Li2Al3O4N (R-3m); DFT (r2SCAN); magnetization M 0.00 μB/atom
AlAsCl6 (P-3); r2SCAN+rVV10; magnetization M 0.00 μB/atom
CaCl2-type calcium bromide; rev-vdW-DF2; calculated lowest direct bandgap 4.45 eV
FeIr3 (Pm-3m); DFT (r2SCAN); magnetization M 0.00 μB/atom
P3Si2 (Imm2); DFT (r2SCAN); density 2.47 g cm⁻³; decomposition energy (negative if stable) 162 meV atom⁻¹; atomisation energy per atom 3.91 eV per atom; Fermi-level density of states 0.27 per eV per atom
B2IrMo2 (P4/mbm); DFT (r2SCAN); spectrally averaged (700–1350 nm) volume-normalised absorption of a small nanosphere in water 3.5 μm² per μm³; spectrally averaged (400–700 nm) volume-normalised absorption of a small nanosphere in water 7.8 μm² per μm³
GeHg2Li2Se5 (C2); DFT (r2SCAN); atomic volume 25.8 Å^3/atom
B2O12Rb3Ta3 (P-62m); DFT (r2SCAN); hydrostatic piezoelectric coefficient dh 0.0 pC/N; largest shear piezoelectric strain constant 4.0 pC/N; k²_max (thickness-shear mode) 1.0 %
Au2HgPd (P4/mmm); DFT (r2SCAN); density 16.61 g cm⁻³; decomposition energy (negative if stable) -14 meV atom⁻¹; atomisation energy per atom 2.98 eV per atom; Fermi-level density of states 0.23 per eV per atom
Ga2InSe3 (C2/c); r2SCAN+rVV10, averaged at 300 K; avg. mh* 0.36 m₀
ClCsF4Pb2 (P4mm); r2SCAN+rVV10; calculated band gap 3.98 eV
CdAlSbTe (Pca21); DFT (r2SCAN); atomic volume 32.0 Å^3/atom
ReSc2Tc3 (P6_3/mmc); PBEsol with the coupling to phonons; Sommerfeld coefficient 31.20 mJ/(mol K²)
Ca2In (Pnma); r2SCAN+rVV10, from the optical spectrum; Drude plasma energy ħω_p 1.98 eV
triiron silicide (Pm-3m); phonons alone in PBEsol, with the spins held in order, at 300 K; intrinsic (phonon-limited) resistivity ρ at 300 K 43.90 μΩ-cm; electron mean free path due to electron-phonon scattering at 300 K 3.6 nm [measured: Fe3Si (BiF3 type (D03), Fm-3m): resistivity = 130 μΩ cm]
Ga3I12LiNa2 (P2_1/c); r2SCAN+rVV10; highest value of the Brillouin figure n⁷p²/(ρv) 964.3 10⁻⁹ m² s/kg; pressure coefficient of the mean refractive index 98.08 10⁻³ per GPa; highest photoelastic stress coefficient 56.65 per TPa; highest AO figure of merit for longitudinal acoustic waves 305.5 10⁻¹⁵ s³/kg
rocksalt barium selenide (Fm-3m); r2SCAN+rVV10; calculated lowest direct bandgap 2.51 eV [measured: smallest direct gap = 3.66 eV (NaCl type, single crystal, 2 K, direct gap at X point)]
AgCs2Rb3Sb2 (R-3m); r2SCAN+rVV10; calculated band gap 1.32 eV
AuI2Li (C2/c); r2SCAN+rVV10; density 6.04 g cm⁻³; decomposition energy (negative if stable) 81 meV atom⁻¹; atomisation energy per atom 2.71 eV per atom
As4Mn2Sr2Th (C2/m); hybrid DFT (HSE06); calculated lowest direct bandgap 0.98 eV
NPSr3 (Pm-3m); r2SCAN+rVV10; magnetization M 0.00 μB/atom
NaPbLaSe3 (Cmcm); hybrid DFT (HSE06); E_form -1.50 eV per atom
Cs3SbSe4 (R3c); r2SCAN+rVV10; E_form -1.06 eV per atom
H2HgLa2 (I4/mmm); DFT (r2SCAN); atomic volume 20.9 Å^3/atom
orthorhombic NbO3Sr; DFT (r2SCAN); ωp,mid/ωp,max (principal values) 1; a* minus b* in the CIE L*a*b* colour space -25
Cs2PbSe2 (Ibam); r2SCAN+rVV10; density 4.94 g cm⁻³; decomposition energy (negative if stable) 48 meV atom⁻¹; atomisation energy per atom 3.07 eV per atom
lithium scandate (I4_1/amd); DFT (r2SCAN); E_form -3.24 eV per atom
F4H3NO2 (Cm); rev-vdW-DF2; magnetization M 0.00 μB/atom
O6Sn2Th (P-31m), temperature: 300; Boltzmann equation in PET-MAD, on a structure that the potential relaxed and DFT didn't; average phonon thermal conductivity at 300 K from Boltzmann transport with an ML potential 8.42 W/m·K; lattice thermal conductivity along the most conductive direction at 300 K from the Boltzmann transport equation with a machine-learned potential 8.81 W/m·K; lattice thermal conductivity along the least conductive direction at 300 K (BTE, machine-learned potential) 7.64 W/m·K; highest-to-lowest directional ratio of lattice thermal conductivity κl at 300 K obtained by solving the BTE with a machine learning potential (MLP) 1.15; average lattice thermal conductivity without isotope scattering at 300 K from the Boltzmann transport equation with a machine-learned interatomic potential 8.48 W/m·K; average fractional linewidth Γ/ω at T = 300 K from the phonon BTE with an ML potential 1.4 %
ScNi2Al5 (I4/mmm); DFT (r2SCAN); E_form -0.57 eV per atom
CaSiF6 (R-3); hybrid DFT (HSE06); calculated band gap 10.15 eV
Bi2Cl3O3Y (Pmmn); r2SCAN, of the electrons alone, at long wavelengths; refractive index anisotropy (Δn) 0.209; RI 2.199